Simulation summary

Rb3AuCl2 (rubidium gold chloride) (space group I4/mmm)
functional: r2SCAN
energy of formation: -1.55 eV per atom

La3FeRu2Co6 (space group C2/m)
functional: SevenNet-0 (machine-learned potential)
transverse speed of sound in a polycrystal: 1.819 km/s
elastic Debye temperature: 232.7 K